SG4 run on monoclinic Sr2N2F (C2/c, no. 15) (remark: doubtful: it includes the strain energy of another functional's geometry) finished: ΔE_f = -1.50 eV atom⁻¹
DFT-PBEsol run on monoclinic Ni8CuAu2 (C2/m, no. 12) finished: ΔE_f = 0.06 eV atom⁻¹
DFT-HSE06 run on hexagonal BaCaNi4Ge2 (P-6m2, no. 187) (remark: doubtful: it includes the strain energy of another functional's geometry) finished: ΔE_f = -0.42 eV atom⁻¹
DFT-HSE06 run on thortveitite (Sc2Si2O7) (C2/m, no. 12) finished: ΔE_f = -3.38 eV atom⁻¹
DFT-r2SCAN run on monoclinic Ag5Zn2Ga4 (C2/m, no. 12) finished: ΔE_f = 0.03 eV atom⁻¹
r2SCAN+SOC run on tetragonal WRu2Si (P4/mmm, no. 123) finished: ΔE_f = -0.36 eV atom⁻¹
DFT (LDA) run on cubic Sc4MgCdS8 (F-43m, no. 216) finished: ΔE_f = -1.81 eV atom⁻¹
DFT-PBEsol run on monoclinic K2LiBP2 (C2/m, no. 12) finished: ΔE_f = -0.41 eV atom⁻¹
DFT-PBEsol run on LiSrAs (Pnma) finished: ΔE_f = -1.04 eV atom⁻¹
DFT (LDA) run on Co2Ga2Sn (P-3m1) (remark: doubtful: it includes the strain energy of another functional's geometry) finished: ΔE_f = -0.24 eV atom⁻¹
DFT-r2SCAN run on tetragonal Ti6MoCu (I4/mmm, no. 139) finished: ΔE_f = -0.04 eV atom⁻¹
DFT-PBEsol run on orthorhombic VW2Si6 (C222, no. 21) finished: ΔE_f = -0.47 eV atom⁻¹
rev-vdW-DF2 run on rhombohedral BaPbI (R-3m, no. 166), 2D sheet, 1 layer finished: ΔE_f = -1.23 eV atom⁻¹
DFT-HSE06 run on monoclinic UPb2TeO8 (P21/c, no. 14) finished: ΔE_f = -1.87 eV atom⁻¹
GAM run on tetragonal ZrHf2Ta2Co (I-4m2, no. 119) (remark: doubtful: it includes the strain energy of another functional's geometry) finished: ΔE_f = 0.08 eV atom⁻¹
rev-vdW-DF2 run on Al2Te2S3 (C2/m) finished: ΔE_f = -0.61 eV atom⁻¹
DFT-PBEsol run on triclinic Pt4Cu5Al (P-1, no. 2) finished: ΔE_f = -0.34 eV atom⁻¹
SevenNet-l3i5 (machine-learned potential) run on monoclinic Co3RhPt2Al8 (Cm, no. 8) finished: ΔE_f = -0.74 eV atom⁻¹
PBEsol+D3(BJ) run on rhombohedral SnBiSe3 (R-3, no. 148) finished: ΔE_f = -0.29 eV atom⁻¹
DFT (LDA) run on orthorhombic HfRhSi (Pnma, no. 62) (remark: doubtful: it includes the strain energy of another functional's geometry) finished: ΔE_f = -1.11 eV atom⁻¹
PET-OMat-S (machine-learned potential) run on rhombohedral PdNi3 (R-3m, no. 166) finished: ΔE_f = 0.06 eV atom⁻¹
PET-OMat-S (machine-learned potential) run on CuAl2-type FeGe2 finished: ΔE_f = -0.06 eV atom⁻¹
rVV10 run on monoclinic Bi2SSeI2 (Pm, no. 6) finished: ΔE_f = -0.62 eV atom⁻¹
DFT-PBEsol run on SrSbO2Cl (P21/m) finished: ΔE_f = -2.13 eV atom⁻¹
DFT-PBEsol run on tetragonal SrRu2GeP (I4mm, no. 107) finished: ΔE_f = -0.75 eV atom⁻¹
PET-OMat-S (machine-learned potential) run on tetragonal RuRh8 (I4/mmm, no. 139) finished: ΔE_f = 0.00 eV atom⁻¹
DFT-PBEsol run on orthorhombic TiNb2TaCo4Si4 (Pmm2, no. 25) finished: ΔE_f = -0.40 eV atom⁻¹
r2SCAN-L run on orthorhombic Ba2CaF6 (Immm, no. 71) (remark: doubtful: it includes the strain energy of another functional's geometry) finished: ΔE_f = -4.02 eV atom⁻¹
DFT-HSE06 run on RuCoGa2 (Fm-3m) (remark: doubtful: it includes the strain energy of another functional's geometry) finished: ΔE_f = -0.31 eV atom⁻¹
HSE06+D3(BJ) run on monoclinic Hf4PtS10 (C2/m, no. 12), 2D sheet, 1 layer (remark: doubtful: it includes the strain energy of another functional's geometry) finished: ΔE_f = -1.43 eV atom⁻¹
DFT-PBEsol run on monoclinic CoPtCu4Al (Pm, no. 6) finished: ΔE_f = -0.07 eV atom⁻¹
DFT-r2SCAN run on monoclinic La2Pd4Pt2Ga (C2/m, no. 12) finished: ΔE_f = -0.93 eV atom⁻¹